crystal; case; method; remark; work function [eV]
NiAu2In; (100) film, about 8 Å thick ({110} on the underlying tetragonal axes), with Ag for the outermost In; HSEsol; doubtful; 4.68